Calculated properties

At the transition-state theory on HSE06-D3(BJ)//r2SCAN+rVV10 level, the reaction C3H9OSi* + H* → C3H10OSi at a full inhibitor layer of (dimethylamino)trimethylsilane (bound by SiMe3(NMe2) + H* → SiC3H9* + C2H7N; 2.5 per nm²) on α-cristobalite SiO2(101) with 4.9 single silanols per nm² (1.63 nm² cell) (remark: r2SCAN+rVV10 missed its lab check on layers' densities and losses; no saddle was found) shows a log10 of the site-normalized net reaction rate in s⁻¹ at 150 °C, with competing channels neglected of -44.3, a log10 of the site-normalized net reaction rate in s⁻¹ at 250 °C, with competing channels neglected of -32.3, a log10 of the site-normalized net reaction rate in s⁻¹ at 350 °C, with competing channels neglected of -24.2 and a log10 of the site-normalized net reaction rate in s⁻¹ at 450 °C, with competing channels neglected of -18.4.
At the transition-state theory on ωB97M-V//r2SCAN+rVV10 level, the reaction Mo(PhEt)2 → Mo(PhEt)* + PhEt (Mo(PhEt)2 = bis(ethylbenzene)molybdenum) at a full inhibitor layer of acetic acid (bound by AcOH + NH2* → C2H3O2* + NH3; 4.3 per nm²), less one molecule per cell, on a-Si$_3$N$_4$ slab terminated by NH$_2$ (4.3 nm⁻²) and NH (4.3 nm⁻²) (1.16 nm² surface unit cell, gas-phase pressure of 10 Pa) (remark: not checked against measurements; from a constrained structure, not a true saddle; its edge-sharing tetrahedra may be unusually reactive; one patch of a glass that a learned potential made; other bonds change too; the slab has a lower form; the true top may be higher; with estimated vibrations) shows a log10 of the site-normalized net reaction rate in s⁻¹ at 150 °C, with competing channels neglected of -16.1, a log10 of the site-normalized net reaction rate in s⁻¹ at 250 °C, with competing channels neglected of -13.6 and a log10 of the site-normalized net reaction rate in s⁻¹ at 350 °C, with competing channels neglected of -11.9.
According to transition-state theory on rev-vdW-DF2//r2SCAN+rVV10, the reaction HfCp(NMe2)3 → C11H22HfN3* + H* (by C-H scission; HfCp(NMe2)3 = (cyclopentadienyl)tris(dimethylamido)hafnium) at a full inhibitor layer of methanethiol (bound by MeSH → CH3S* + ½ H2; 6.3 per nm²) on clean ruthenium (0001) surface (1.57 nm² surface unit cell, gas-phase pressure of 10 Pa) (remark: not checked against measurements; a product has no bond to the surface, and might desorb; an unconfirmed saddle; assumes that the H is carried off; the inhibitors move aside, over an unknown barrier; with estimated vibrations) has a log10 of the site-normalized net reaction rate in s⁻¹ at 150 °C, with competing channels neglected of -21.1, a log10 of the site-normalized net reaction rate in s⁻¹ at 250 °C, with competing channels neglected of -18.4 and a log10 of the site-normalized net reaction rate in s⁻¹ at 350 °C, with competing channels neglected of -16.6.
According to transition-state theory on HSE06-D3(BJ)//r2SCAN+rVV10, the reaction O-H* + HfCp2Me2 → O-Hf(C5H5)2Me* + CH4 (HfCp2Me2 = bis(cyclopentadienyl)dimethylhafnium) at a full inhibitor layer of butanethiol (bound by BuSH + OH* → C4H9S* + H2O; 3.3 per nm²) on amorphous HfO$_2$ with 6.7×10¹⁴ OH/cm² (1.19 nm² surface unit cell, gas-phase pressure of 10 Pa) (remark: not checked against measurements; a spectator ligand has slipped on or left its metal; a surface atom is drawn up, over an unknown barrier; an unconfirmed saddle; one patch of a glass that a learned potential made; the separated products may be too high; with estimated vibrations) has a log10 of the site-normalized net reaction rate in s⁻¹ at 150 °C, with competing channels neglected of -22.5, a log10 of the site-normalized net reaction rate in s⁻¹ at 250 °C, with competing channels neglected of -18.7 and a log10 of the site-normalized net reaction rate in s⁻¹ at 350 °C, with competing channels neglected of -16.1.